DFT results

r2SCAN+rVV10 predicts that AgZnGaS3 in Cm, #8 has a volume of 20.6 Å³ per atom.